| Compound | System | Theory | Remark | Ground-state intrinsic atomic orbital charge q$_{IAO}$ of Si [e] |
|---|---|---|---|---|
| SiO$_{2}$/4H-SiC structure (polar faces) after nitridation | Si atom (bonded to 4 C at 1.85 to 1.93 Å; 1.8 Å from the defect's centre; 1.4 Å into the 4H-SiC from the interface at the C face (000-1) of 4H-SiC) at a C dangling bond (backed by three Si) (charge 0; spin moment 1 μB; 1.0 Å into the 4H-SiC from the interface at the C face (000-1) of 4H-SiC) in a stack | DFT-HSE06 | one small model of the interface | 1.05 |
| SiO2 on Si(111) | Si atom (bonded to 1 H at 1.50 Å and 4 O at 1.65 to 1.78 Å; bonded to the added H; 5.1 Å into the amorphous SiO2 from the other interface) at interstitial H (charge -1; 6.0 Å into the amorphous SiO2 from the interface) in a stack | DFT-HSE06 | one small model of the interface | 1.55 |
| Al$_{2}$O$_{3}$ film on the Si(001) substrate | Si atom (bonded to 4 Si at 2.35 to 2.36 Å; 5.8 Å from the defect's centre; 7.2 Å into the Si from the interface) at interstitial H (charge -1; 7.4 Å into the Si from the interface) in a stack | DFT-HSE06 | one small model of the interface | 0.00 |
| SiO2 on Si0.75Ge0.25(110) strained to Si | Si atom (bonded to 1 F at 1.58 Å and 3 O at 1.60 to 1.61 Å; bonded to the added F; 5.9 Å into the amorphous SiO2 from the interface) at an O dangling bond (backed by one Si) with F in place of the O (charge 0; 5.8 Å into the amorphous SiO2 from the interface) in a stack | DFT-HSE06 | one small model of the interface | 1.91 |
| HfO$_{2}$/SiO$_{2}$ on strained Si$_{0.75}$Ge$_{0.25}$(001) lattice-matched in plane to Si | Si atom (bonded to 2 O at 1.62 to 1.63 Å and 2 Ge at 2.36 Å; bonded to the added O; 0.4 Å into the Si0.75Ge0.25 from the Si0.75Ge0.25/SiO2 interface at the channel's lower face) at a Si dangling bond (backed by two Ge and one O) with added OH (charge 0; 0.4 Å into the amorphous SiO2 from the Si0.75Ge0.25/SiO2 interface at the channel's lower face) in a stack | DFT-HSE06 | one small model of the interface; the alloy is an ordered stand-in | 1.14 |
| a-SiO$_{2}$/a-InGaZnO$_{4}$ stack | Si atom (bonded to 3 O at 1.62 to 1.65 Å and 1 Si at 2.39 Å; 1.3 Å from the defect's centre; 3.8 Å into the amorphous SiO2 from the interface) at an O vacancy (charge 0; 3.2 Å into the amorphous SiO2 from the interface) in a stack | DFT-HSE06 | one small model of the interface | 1.40 |
| SiO$_{2}$/GaN system (polar GaN orientations) | Si atom (bonded to 4 O at 1.58 to 1.69 Å; 2.3 Å from the defect's centre; 2.4 Å into the amorphous SiO2 from the interface at the N face (000-1) of GaN) at interstitial H (charge +1; 3.4 Å into the amorphous SiO2 from the interface at the N face (000-1) of GaN) in a stack | DFT-HSE06 | one small model of the interface | 1.80 |
| Si$_{3}$N$_{4}$/GaN system (polar GaN orientations) | Si atom (bonded to 2 N at 1.72 to 1.75 Å and 1 Si at 2.29 Å; 1.4 Å from the defect's centre; 4.4 Å into the amorphous Si3N4 from the interface at the Ga face (0001) of GaN) at an N vacancy (charge 0; spin moment 1 μB; 5.1 Å into the amorphous Si3N4 from the interface at the Ga face (0001) of GaN) in a stack | DFT-HSE06 | one small model of the interface; includes a wider rearrangement of the stack; atoms move off their sites; a lower structure may be missing | 0.64 |